Simulation summary

PBE predicts that a neutral Au vacancy in MgAu2SiO4 (P-3m1) (32-atom cell, from the pure elements) has a formation energy of 0.59 eV. r2SCAN gives a neutral native boron interstitial in AsB2Sb (R3m, rhombohedral) (28-atom cell, from the pure elements) (remark: doubtful: it includes the strain energy of another functional's geometry) a formation energy of 3.53 eV. AM05 gives a neutral Ti-on-Si antisite (site 3 of 4) in HfTiSi4 (Amm2) (30-atom cell, from the pure elements) (remark: doubtful: it includes the strain energy of another functional's geometry) a formation energy of 1.35 eV. WC gives a neutral Ge-on-Si antisite (next to 1 C) in Ge2Si5C (I-4) (32-atom cell, from the pure elements) (remark: doubtful: it includes the strain energy of another functional's geometry) a formation energy of 0.31 eV. MACE-MPA-0 (machine-learned potential) predicts that a neutral Ge vacancy (6-fold site) in Ge2STe (Cm) (36-atom cell, from the pure elements) has a formation energy of -0.22 eV. PET-OMat-S (machine-learned potential) gives neutral palladium on the zinc site in Pd2Zn (Pnma, orthorhombic) (24-atom cell, Pd-rich) a formation energy of 0.09 eV. MACE-MPA-0 (machine-learned potential) predicts that a neutral N vacancy (next to 2 B) in AlB2N3 (Cm) (30-atom cell, from the pure elements) has a formation energy of 4.91 eV. PET-MAD-S 1.6+D3(BJ) (machine-learned potential) gives a neutral P-on-Ga antisite in Ga2AlPAs2 (I-4m2) (30-atom cell, from the pure elements) a formation energy of 2.47 eV. rev-vdW-DF2 predicts that a neutral Cr interstitial in CrSiTe3 (R-3) (30-atom cell, from the pure elements) has a formation energy of 1.44 eV. PBE predicts that neutral antimony on the aluminum site (next to 3 P and 1 Sb) in ordered AlP0.5Sb0.5 (R3m, rhombohedral) (28-atom cell, from the pure elements) (remark: doubtful) has a formation energy of 1.64 eV. rSCAN predicts that a neutral Al vacancy (site 1 of 2) in Ga2AlP3 (P3m1) (36-atom cell, from the pure elements) (remark: doubtful: it includes the strain energy of another functional's geometry) has a formation energy of 5.50 eV. PBEsol gives neutral antimony on the aluminum site in AlIn3N3Sb (Pmm2, orthorhombic) (32-atom cell, from the pure elements) a formation energy of 2.02 eV. MACE-MPA-0 (machine-learned potential) gives a neutral vacant tin site (next to 4 Si) in ordered Sn0.3Ge0.3Si0.4 (Cm, monoclinic) (30-atom cell, from the pure elements) a formation energy of 0.70 eV. PBEsol gives a neutral Sn vacancy in HfSnO4 (P-421m) (48-atom cell, from the pure elements) a formation energy of 12.12 eV. r2SCAN+D3(BJ)-ATM gives neutral germanium on the gallium site (site 1 of 2) in Ga2GeMgN4 (I-4, tetragonal) (40-atom cell, from the pure elements) a formation energy of 2.52 eV. r2SCAN predicts that a neutral native carbon interstitial in cubic diamond (C) (54-atom cell, from the pure elements) has a formation energy of 12.26 eV.